Computed values

When CuReO4 (F-43m) (no spin) is calculated with DFT (r2SCAN), the volume is 25.7 Å³/atom. We ran r2SCAN+rVV10 on LiCaAlO$_6$H$_6$ (R3, No. 146) and found that its formation energy is -1.90 eV/atom. We ran PBE with spin-orbit coupling in second variation on hexagonal InFeO$_3$ and found that its orbital moment of the most magnetic atom in PBE is 0.033 μB. When Na$_2$(HSO$_4$)$_2$·H$_2$O (P1, No. 1) is calculated with r2SCAN+rVV10, the calculated band gap is 6.11 eV. When Cs$_4$OI$_2$ (I4/mmm, No. 139) is calculated with DFT-PBE, the formation energy is -1.33 eV/atom. When HfMg$_4$Cu$_3$O$_{12}$ (Im$\bar{3}$, No. 204) is calculated with DFT-PBEsol, the formation energy is -1.56 eV/atom. When SnNiLa (Pnma, No. 62) is calculated with DFT-PBEsol, the formation energy is -0.65 eV/atom. When Li2YScO4 (P4122) is calculated with DFT (r2SCAN), the net magnetic moment is 0.00 μB/atom. We ran hybrid DFT (HSE06) on AlGaSiO$_4$ (P6$_3$, No. 173) and found that its calculated band gap is 4.92 eV. We ran r2SCAN+U on Sn$_3$FeKO$_8$ (Cm, No. 8) and found that its largest atomic moment is 4.00 μB, its magnetisation is 0.00 T and its lead of parallel spins over the best other order is -12 meV per magnetic atom. We ran DFT-PBEsol on NaBO$_2$ (R$\bar{3}$c, No. 167) and found that its formation energy is -2.29 eV/atom. Experimentally, it has a formation enthalpy of -975.7 kJ/mol, or -2.528 eV/atom (298 K). We ran DFT (r2SCAN) on CuCaSF (P4/nmm, No. 129) and found that its net magnetic moment is 0.00 μB/atom. We ran r2SCAN+U on FeAgRbF$_6$ (P4/nmm, No. 129) and found that its volume is 16.4 Å³/atom. When Nb$_3$SnS$_6$ (P6$_3$/mcm, No. 193) is calculated with DFT (r2SCAN), the density is 4.60 g/cm³, the energy above competing phases is -36 meV/atom, the cohesive energy is 5.21 eV/atom and the states at Fermi level is 0.29 per eV per atom. In the lab, Nb3SnS6 (hexagonal, Sn-intercalated NbS2) shows a density of 4.707 g/cm³ (calculated from X-ray cell). When AuBa$_2$P (Fd$\bar{3}$m, No. 227) is calculated with DFT (r2SCAN), the formation energy is -1.05 eV/atom. We ran r2SCANh on Ra2LaBiO6 (R-3) and found that its net magnetic moment is 0.00 μB/atom. We ran PET-MAD on Ba2LuTaO6 (Fm-3m) (temperature: 3200) and found that its mean linear thermal expansion from 300 K to 3200 K in dynamics under a universal potential is 11.2 10⁻⁶/K and its largest less least expansion among the cell's axes, from 300 K to 3200 K, in dynamics under a universal potential is 0.0 10⁻⁶/K. When HgCs$_2$Te$_2$ (I4/mmm, No. 139) is calculated with DFT-PBE, the density is 4.05 g/cm³, the energy above competing phases is 9 meV/atom and the cohesive energy is 2.09 eV/atom. We ran r2SCAN+rVV10 on InLi$_2$Sb (Fm$\bar{3}$m, No. 225) and found that its formation energy is -0.43 eV/atom. We ran DFT (r2SCAN) on ZnCo$_2$Nb (Fm$\bar{3}$m, No. 225) and found that its net magnetic moment is 0.00 μB/atom. When ZnGa2SiP4 (I-42m) is calculated with hybrid DFT (HSE06), the calculated band gap is 2.14 eV. When VMoCr2Ge (R3m) (no spin) is calculated with DFT (r2SCAN), the density is 8.31 g/cm³, the cohesive energy is 4.26 eV/atom and the states at Fermi level is 0.679 per eV per atom. We ran hybrid DFT (HSE06) on Cu$_3$LuS$_3$ (R$\bar{3}$, No. 148) and found that its calculated band gap is 2.49 eV. In the lab, Cu3LuS3 (trigonal, P-3) shows a band gap of 1.5 eV (thermal gap from conductivity). When MgB$_4$C$_2$N$_2$ (P2$_1$2$_1$2, No. 18) is calculated with DFT (r2SCAN), the volume is 9.7 Å³/atom.